Calculated properties

When SrTaSe2 (P-6m2, no. 187) is calculated with DFT-LDA, the density of states within about 0.2 eV of the Fermi level is 0.551 states/eV per atom and the mean Fermi velocity is 3.482 10⁵ m/s. We ran GGA-PBEsol on SnIr2 (P63/mmc, no. 194) (at p = 10 GPa) and found that its density of states within about 0.2 eV of the Fermi level is 0.570 states/eV per atom.